First-principles data

Compound & Space group & Case & Theory & Remark & Result \\
\hline
zinc-blende GaAs & F$\bar{4}$3m, #216 & oxygen-vacancy pair (O$_{\mathrm{As}}$–V$_{\mathrm{As}}$), net magnetization 0 μB (q = +2), 1 μB (q = +1), metastable geometry for q = +2 & DD-r²SCAN + one-dimensional multiphonon theory with HSE06 coupling & one charge is never the lowest (negative U); one vibration describes it poorly; such values missed their lab check badly, and real capture can be far faster & σ$_p$ (direct multiphonon, 300 K, q = +1) 1.2e-15 cm² \\
4H-SiC & - & carbon-hydrogen pair (C$_{\mathrm{i}}$–H$_{\mathrm{i}}$), μ$_{tot}$(q = +1) = 0 μB, μ$_{tot}$(q = 0) = 1 μB & HSE06 + one-dimensional multiphonon theory & from an extrapolated curve; other routes probably dominate; such values missed their lab check badly, and real capture can be far faster & direct MPE electron capture cross section at 300 K (initial charge +1) 3.9e-20 cm²; direct MPE electron capture cross section at 150 K (initial charge +1) 5.3e-20 cm²; direct MPE electron capture cross section at 450 K (initial charge +1) 5.7e-20 cm²; electron capture coefficient C$_n$ at 300 K by direct multiphonon capture, initial charge state +1 7.7e-13 cm³/s; local Arrhenius activation energy of the electron-capture cross-section σ$_n$ at about 300 K, trap charge +1 before capture 0.01 eV \\
beta-Ga$_2$O$_3$ & - & hydrogen-oxygen pair (H$_{\mathrm{i}}$–O$_{\mathrm{i}}$), net magnetization 1 μB (q = 0), 0 μB (q = -1), metastable geometry for q = 0 & HSE06 + one-dimensional multiphonon theory & one charge is never the lowest (negative U); the carrier changes its orbital on the way; the host also self-traps holes; from an extrapolated curve; near or past the s-wave limit, so it only shows fast capture; such values missed their lab check badly, and real capture can be far faster & σ$_p$ (direct multiphonon, 300 K, q = -1) 2.2e-12 cm²; σ$_p$ (direct multiphonon, 150 K, q = -1) 4.3e-12 cm²; σ$_p$ (direct multiphonon, 450 K, q = -1) 1.4e-12 cm²; direct multiphonon rate coefficient for hole capture at T = 300 K into the defect with initial charge q = -1 1.3e-05 cm³/s; E$_a$(σ$_p$) near 300 K, q = -1 before capture -0.03 eV \\
HfZrO4 & Pc & S on O's site, on the O site with 1 Hf + 2 Zr neighbours at a mean 2.11 Å, net spin 0 μB at charge 0 and 1 μB at charge -1, in a metastable form at charge 0 & HSE06 + one-dimensional multiphonon theory & from an extrapolated curve; near or past the s-wave limit, so it only shows fast capture; such values missed their lab check badly, and real capture can be far faster & direct MPE electron capture cross section at 300 K (initial charge 0) 2.6e-14 cm²; direct MPE electron capture cross section at 150 K (initial charge 0) 3.6e-14 cm²; direct MPE electron capture cross section at 450 K (initial charge 0) 2.3e-14 cm²; electron capture coefficient C$_n$ at 300 K by direct multiphonon capture, initial charge state 0 2.3e-07 cm³/s; local Arrhenius activation energy of the electron-capture cross-section σ$_n$ at about 300 K, trap charge 0 before capture -0.01 eV \\
zinc-blende SiGe & - & carbon-hydrogen pair (C$_{\mathrm{Si}}$–H$_{\mathrm{i}}$), ordered alloy, total magnetic moment 0 μB for q = +1 and 1 μB for q = 0 & HSE06 + one-dimensional multiphonon theory & the same atoms are lower as another defect; such values missed their lab check badly, and real capture can be far faster & σ$_p$ (direct multiphonon, 300 K, q = 0) 5.2e-15 cm²; σ$_p$ (direct multiphonon, 150 K, q = 0) 8.6e-15 cm²; σ$_p$ (direct multiphonon, 450 K, q = 0) 3.7e-15 cm²; direct multiphonon rate coefficient for hole capture at T = 300 K into the defect with initial charge q = 0 9e-08 cm³/s; E$_a$(σ$_p$) near 300 K, q = 0 before capture -0.02 eV \\
bixbyite In2O3 & Ia-3 & Rh on In's site, on the In site with 6 O neighbours at a mean 2.18 Å, net spin 1 μB at charge +1 and 0 μB at charge 0 & DD-r²SCAN + one-dimensional multiphonon theory with HSE06 coupling & other routes probably dominate; such values missed their lab check badly, and real capture can be far faster & direct MPE electron capture cross section at 300 K (initial charge +1) 1.3e-18 cm² \\
diamond cubic Si & Fd-3m & As on Si's site next to interstitial Si, net spin 1 μB at charge +2 and 0 μB at charge +1, in a metastable form at charge +1 & HISS + one-dimensional multiphonon theory with HSE06 coupling & one charge is never the lowest (negative U); it has rearranged away from the named sites; the pair isn't bound at some charges; from an extrapolated curve; such values missed their lab check badly, and real capture can be far faster & σ$_p$ (direct multiphonon, 300 K, q = +1) 2.5e-17 cm² \\
monoclinic ZrO2 & P21/c & Ti on Zr's site, net spin 1 μB at charge -1 and 2 μB at charge -2 & DD-r²SCAN + one-dimensional multiphonon theory with HSE06 coupling & from an extrapolated curve; such values missed their lab check badly, and real capture can be far faster & direct MPE electron capture cross section at 300 K (initial charge -1) 2.5e-16 cm² \\